We ran GGA-PBE on monoclinic ordered Si₀.₅Ge₂.₅N₄ (Pm) (remark: doubtful) and found that its directionally averaged hole effective mass (harmonic mean) is 7.001 m_0.

We ran GLLB-SC on α-quartz-type carbon dioxide (P = 2.5 GPa) (remark: doubtful) and found that its directionally averaged hole effective mass (harmonic mean) is 1.924 m_0.

When monoclinic ordered Y₃Sc₀.₅In₀.₅N₄ (P2/m) is calculated with GGA-PBE, the directionally averaged hole effective mass (harmonic mean) is 0.436 m_0.

When tetragonal InSc₂YN₄ (P4mm) is calculated with GGA-PBE, the directionally averaged hole effective mass (harmonic mean) is 0.391 m_0, the polycrystalline shear modulus in the Voigt-Reuss-Hill approximation is 110.7 GPa, the aggregate Young's modulus Y (VRH) is 271.8 GPa, the elastic constant C11 is 345.3 GPa and the elastic constant C12 is 65.58 GPa.

When monoclinic ordered AlP₀.₅As₀.₅ (Cm) is calculated with GGA-PBE, the directionally averaged hole effective mass (harmonic mean) is 0.292 m_0, the polycrystalline shear modulus in the Voigt-Reuss-Hill approximation is 43.35 GPa and the aggregate Young's modulus Y (VRH) is 109.0 GPa.

We ran PBE+D3 on InAl2GaO6 (R3) (+3% biaxial strain in the (0001) plane) (remark: doubtful) and found that its directionally averaged hole effective mass (harmonic mean) is 2.547 m_0.

When tetragonal Lu₂AsPO₈ (I-4m2) is calculated with GGA-PBE, the directionally averaged hole effective mass (harmonic mean) is 3.730 m_0.

We ran PBE+D3 on SiO2 (Cc) (-4.5% uniaxial strain along [100], other dimensions held) (remark: doubtful) and found that its directionally averaged hole effective mass (harmonic mean) is 3.284 m_0.

When tetragonal AlIn₂P₃ (I-4m2) is calculated with PBEsol+D3, the directionally averaged hole effective mass (harmonic mean) is 0.188 m_0.

We ran GGA-PBE on hexagonal ordered W₀.₅Mo₀.₅SSe (P-6m2) and found that its directionally averaged hole effective mass (harmonic mean) is 0.753 m_0.

When MgInSe2I (P2/m) is calculated with PBE+D3(BJ) (remark: doubtful), the directionally averaged hole effective mass (harmonic mean) is 0.628 m_0.

When tetragonal MnNaAs (P4/nmm) ((110)-plane biaxial strain: +1.2%) is calculated with TASK (remark: doubtful), the directionally averaged hole effective mass (harmonic mean) is 0.463 m_0.

We ran r²SCAN on Mg2TiSiO6 (R3) and found that its directionally averaged hole effective mass (harmonic mean) is 1.652 m_0.

We ran SCAN on Ba4Nb2O9 (P-3m1) (remark: doubtful) and found that its directionally averaged hole effective mass (harmonic mean) is 2.253 m_0.

When a sheet of Sb2Se2Te is calculated with GGA-PBE, the directionally averaged hole effective mass (harmonic mean) is 0.747 m_0.

We ran GGA-PBEsol on cubic ordered Mg₀.₅Cd₀.₅Ga₂O₄ (F-43m) (uniaxial strain ∥ [110]: -2%) (remark: doubtful) and found that its directionally averaged hole effective mass (harmonic mean) is 1.033 m_0.

When rhombohedral ScSb₃Te₆ (R3m) is calculated with PBE+D3(BJ) (remark: doubtful: the gap is so narrow that the bands may be inverted), the directionally averaged hole effective mass (harmonic mean) is 0.120 m_0.

We ran GFN1-xTB (tight binding) on titania(B) (C2/m) ((100) in-plane biaxial strain of +1.5%, no out-of-plane cell relaxation) (remark: doubtful) and found that its directionally averaged hole effective mass (harmonic mean) is 3.205 m_0. In experiments on unstrained TiO2 (anatase, I41/amd), the hole mass is 0.8 m_e (298 K).

We ran GGA-PBEsol on tetragonal AsNbS₄ (I-4) and found that its directionally averaged hole effective mass (harmonic mean) is 0.467 m_0.

When tetragonal ordered BaZr₀.₅Ti₀.₅O₃ (P4/mmm) is calculated with r2SCAN+SOC (remark: doubtful), the directionally averaged hole effective mass (harmonic mean) is 1.357 m_0.

We ran rev-vdW-DF2 on monoclinic ordered Ge₀.₅Si₂.₅N₄ (Pm) ((010)-plane biaxial strain: -2%) and found that its directionally averaged hole effective mass (harmonic mean) is 0.990 m_0.

We ran SCAN on tetragonal Al₂HgS₄ (I-4) (using the HgGa₂S₄ cell parameters) (remark: doubtful) and found that its directionally averaged hole effective mass (harmonic mean) is 1.596 m_0.

When rhombohedral Al₈P₇N (R3m) is calculated with r²SCAN, the directionally averaged hole effective mass (harmonic mean) is 0.451 m_0.

When hexagonal InGaO3 (P63/mmc) (+2% biaxial strain in the (0001) plane) is calculated with rev-vdW-DF2, the directionally averaged hole effective mass (harmonic mean) is 1.558 m_0.

When rhombohedral ScBO₃ (scandium borate) (R-3c) (using the AlBO₃ cell parameters) is calculated with PBEsol+U, the directionally averaged hole effective mass (harmonic mean) is 1.276 m_0.

We ran PBEsol+D3 on Zn4GeSiO8 (I-4) (-1% uniaxial strain along [110]) (remark: doubtful) and found that its directionally averaged hole effective mass (harmonic mean) is 3.323 m_0.

We ran GGA-PBE on tetragonal BiInCs₂BrCl₅ (I4mm) (uniaxial strain ∥ [001]: -2.25%) and found that its directionally averaged hole effective mass (harmonic mean) is 0.155 m_0, its ΔE vs. the undeformed cell is 2.011 meV/atom and its axial stress under uniaxial loading (tensile positive) is -0.703 GPa.

We ran GGA-PBEsol on Cd2SnGeO6 (R3) (remark: doubtful) and found that its directionally averaged hole effective mass (harmonic mean) is 2.410 m_0.

When hexagonal ordered Li₃P₀.₅As₀.₅ (P-6m2) ((10-10)-plane biaxial strain: +3%) is calculated with SCAN, the directionally averaged hole effective mass (harmonic mean) is 0.508 m_0, the ΔE vs. the undeformed cell is 7.938 meV/atom and the average in-plane stress (σ_xx + σ_yy)/2 (tensile > 0) is 2.666 GPa.

When monoclinic PbHfGeSiO₈ (P2) is calculated with mBJ (remark: doubtful), the directionally averaged hole effective mass (harmonic mean) is 1.728 m_0.

We ran DFT-LDA on BaCa2Sb2 (P-3m1) and found that its directionally averaged hole effective mass (harmonic mean) is 0.495 m_0, its polycrystalline shear modulus in the Voigt-Reuss-Hill approximation is 18.41 GPa, its aggregate Young's modulus Y (VRH) is 46.95 GPa, its elastic constant C11 is 59.78 GPa and its elastic constant C12 is 27.90 GPa.

When trigonal ordered In₀.₂₅Ga₀.₇₅S (P3m1) ((0001)-plane biaxial strain: +2%) is calculated with rev-vdW-DF2, the directionally averaged hole effective mass (harmonic mean) is 0.292 m_0, the ΔE vs. the undeformed cell is 6.017 meV/atom and the average in-plane stress (σ_xx + σ_yy)/2 (tensile > 0) is 2.170 GPa.